Calculated properties

With HSE06, on the structure from r2SCAN+U, we obtain for Mn3WO6 in R-3 a high-frequency dielectric constant of 4.75.
With r2SCAN meta-GGA, we obtain for KAgO in I4/mmm a high-frequency dielectric constant of 3.65, a lowest optical phonon frequency at Γ of 47 cm⁻¹ and a highest Γ-point phonon frequency including LO–TO splitting of 547 cm⁻¹.
Calculations on Ba3Ga2As4 in Pnma with HSEsol yield a high-frequency dielectric constant of 9.46, a lowest optical phonon frequency at Γ of 39 cm⁻¹ and a highest Γ-point phonon frequency including LO–TO splitting of 257 cm⁻¹.
With r2SCAN meta-GGA, we obtain for ferroelectric LiNbO3 in R3c a high-frequency dielectric constant of 4.90, a lowest optical phonon frequency at Γ of 156 cm⁻¹, a highest Γ-point phonon frequency including LO–TO splitting of 889 cm⁻¹, a lowest polar transverse optical phonon frequency ωTO of 156 cm⁻¹ and a birefringence in the static limit of 1.36. In the lab, LiNbO3 (R3c) shows an electronic permittivity of 4.5 (single crystal, at 1060 nm, square of refractive index at 1.06 um).
With r2SCAN meta-GGA, we obtain for ilmenite-type MgSnO3 a high-frequency dielectric constant of 3.57, a lowest optical phonon frequency at Γ of 160 cm⁻¹, a highest Γ-point phonon frequency including LO–TO splitting of 693 cm⁻¹, a lowest polar transverse optical phonon frequency ωTO of 297 cm⁻¹ and a birefringence in the static limit of 0.11.
With r2SCANh, we obtain for ZnIn2SnP4 in I-42m a high-frequency dielectric constant of 9.39, a lowest optical phonon frequency at Γ of 79 cm⁻¹ and a highest Γ-point phonon frequency including LO–TO splitting of 360 cm⁻¹.
With HSE06 hybrid DFT, we obtain for Nd2O2Te in I4/mmm a high-frequency dielectric constant of 6.06, a lowest optical phonon frequency at Γ of 66 cm⁻¹ and a highest Γ-point phonon frequency including LO–TO splitting of 545 cm⁻¹.
Calculations on Sr5Nb4O15 in P-3c1 with r2SCANh yield a high-frequency dielectric constant of 4.28, a lowest optical phonon frequency at Γ of 41 cm⁻¹ and a highest Γ-point phonon frequency including LO–TO splitting of 868 cm⁻¹.
Calculations on Li2FeSiO4 in Pmn21 with HSE06, on the structure from r2SCAN+U yield a high-frequency dielectric constant of 2.91.
Calculations on NaSi2N3 in Cmc21 with HSE06 hybrid DFT yield a high-frequency dielectric constant of 3.83, a lowest optical phonon frequency at Γ of 202 cm⁻¹ and a highest Γ-point phonon frequency including LO–TO splitting of 1273 cm⁻¹.
With HSEsol, we obtain for Ba4In2Te2S5 in P4/mbm a high-frequency dielectric constant of 5.79, a lowest optical phonon frequency at Γ of 50 cm⁻¹ and a highest Γ-point phonon frequency including LO–TO splitting of 366 cm⁻¹.
Calculations on chalcopyrite LiInSe2 in I-42d with r2SCAN meta-GGA yield a high-frequency dielectric constant of 5.37.
With r2SCANh, we obtain for Ba3Sn2O7 in I4/mmm a high-frequency dielectric constant of 3.92, a lowest optical phonon frequency at Γ of 74 cm⁻¹ and a highest Γ-point phonon frequency including LO–TO splitting of 701 cm⁻¹.
With r2SCANh, we obtain for double perovskite Ba2YNbO6 a high-frequency dielectric constant of 4.23, a lowest optical phonon frequency at Γ of -74 cm⁻¹ and a highest Γ-point phonon frequency including LO–TO splitting of 821 cm⁻¹.
Calculations on Dy2O2Te in I4/mmm with HSE06 hybrid DFT yield a high-frequency dielectric constant of 6.18, a lowest optical phonon frequency at Γ of 61 cm⁻¹ and a highest Γ-point phonon frequency including LO–TO splitting of 563 cm⁻¹.
Calculations on MgVO3 in Cmcm with HSE06, on the structure from r2SCAN yield a high-frequency dielectric constant of 2.99.
Calculations on ZnGeAsP in I212121 with HSEsol yield a high-frequency dielectric constant of 10.74, a lowest optical phonon frequency at Γ of 86 cm⁻¹ and a highest Γ-point phonon frequency including LO–TO splitting of 391 cm⁻¹.
Calculations on ZnO in F-43m with r2SCAN meta-GGA yield a high-frequency dielectric constant of 4.49. Experiment gives ZnO (2H, P63mc) an electronic permittivity of 3.72.
Calculations on SnNb2O6 in C2/c with HSE06 hybrid DFT yield a high-frequency dielectric constant of 5.64, a lowest optical phonon frequency at Γ of 29 cm⁻¹ and a highest Γ-point phonon frequency including LO–TO splitting of 925 cm⁻¹.
Calculations on Na2Zn2Si2O7 in Ama2 with r2SCANh yield a high-frequency dielectric constant of 2.63, a lowest optical phonon frequency at Γ of 66 cm⁻¹ and a highest Γ-point phonon frequency including LO–TO splitting of 1061 cm⁻¹.
With r2SCAN meta-GGA, we obtain for clinopyroxene MgGeO3 a high-frequency dielectric constant of 3.17, a minimum optical vibrational frequency of 120 cm⁻¹ and a highest Γ-point phonon frequency including LO–TO splitting of 900 cm⁻¹.
Calculations on spodumene (LiAlSi2O6) with HSE06 hybrid DFT yield a high-frequency dielectric constant of 2.71, a lowest optical phonon frequency at Γ of 129 cm⁻¹ and a highest Γ-point phonon frequency including LO–TO splitting of 1219 cm⁻¹.
Calculations on ordered Sn0.125Ge0.875Te in R3m with r2SCAN meta-GGA yield a high-frequency dielectric constant of 36.44.
Calculations on gurimite (Ba3V2O8) with r2SCAN meta-GGA yield a high-frequency dielectric constant of 3.68, a minimum optical vibrational frequency of 41 cm⁻¹, a highest Γ-point phonon frequency including LO–TO splitting of 935 cm⁻¹, a largest principal refractive index of 1.93 and a largest principal Born effective charge of V of 3.46 e.